[DFT-r2SCAN] TiMn₁₅Ni₁₆ (Fm-3m): atomic volume = 13 Å³ per atom